Computed values

Calculations on Ba3ScO [Pm-3m] with DFT (PBEsol) yield a formation energy from the elements of -0.81 eV/atom.

With DFT (LDA), we obtain for tetragonal CdHfRh4Zn2 [P4/mmm] (remark: doubtful: it includes the strain energy of another functional's geometry) a formation energy from the elements of -0.55 eV/atom.

With PET-OMat-S (machine-learned potential), we obtain for Zn2Pb3S3Se2 [Imm2] a formation energy from the elements of -0.44 eV/atom.

Calculations on tetragonal AgCu3Sn3 [I4mm] with DFT (r2SCAN) (remark: doubtful: it includes the strain energy of another functional's geometry) yield a formation energy from the elements of 0.17 eV/atom.

Calculations on Hf3TaP4 [P3m1] with DFT (r2SCAN) yield a formation energy from the elements of -1.25 eV/atom.

Calculations on monoclinic Mo2SnSe6 [Cm] with TM (remark: doubtful: it includes the strain energy of another functional's geometry) yield a formation energy from the elements of -0.45 eV/atom.

Calculations on trigonal VTi2Si3C6 [P3m1] with DFT (r2SCAN) yield a formation energy from the elements of -0.16 eV/atom.

With GAM, we obtain for tetragonal double perovskite Sr2ZnWO6 a formation energy from the elements of -2.08 eV/atom.

With revTPSS, we obtain for tetragonal Sc2IrCo [P4/mmm] a formation energy from the elements of -0.66 eV/atom.

With DFT (PBEsol), we obtain for tetragonal Fe3Pt4Cu [P4/mmm] a formation energy from the elements of -0.20 eV/atom.

Calculations on orthorhombic Na2TlInI4 [Imma] with DFT (r2SCAN) yield a formation energy from the elements of -1.17 eV/atom.

With PET-OMAD-S (machine-learned potential), we obtain for TaNb6WC4 [P3m1] a formation energy from the elements of -0.50 eV/atom.